Computed values

compound & system & method & remark & result \\
\hline
vacant arsenic site near the boundary between the HfO$_2$ overlayer and gallium-terminated GaAs(001) & 7.6 Å into the GaAs from interface 1, the upper cation-terminated (001) face of GaAs against HfO2, at a site bonded to 4 Ga & HSE06 & one site in one model; a metastable level; this method missed its lab check; includes rebonding & E$_T$,vert(0→-1) − E$_V$(GaAs) 1.13 eV; relaxation energy after the vertical transition from charge 0 to -1 0.60 eV; E$_T$,vert(-1→0) − E$_V$(GaAs) 0.04 eV; relaxation energy after the vertical transition from charge -1 to 0 0.49 eV; ΔQ (0/-1) 11.0 amu^½ Å \\
H_i in the interface region of Al$_2$O$_3$ on As-terminated GaAs(001) & 1.0 Å into the GaAs from interface 2, the lower As-terminated (001) face of GaAs against Al2O3, bonded to 1 As at charge +1, bonded to 1 As at charge -1 & HSE06 & one site in one model; a metastable level; this method missed its lab check; includes rebonding & E$_T$,vert(0→-1) − E$_V$(GaAs) 1.45 eV; relaxation energy after the vertical transition from charge 0 to -1 0.90 eV; ΔQ (0/-1) 7.0 amu^½ Å \\